With HSE06+D3(BJ), we obtain for Zr2PtS4Se2 in P3m1 an average volume per atom of 20.9 Å³ per atom.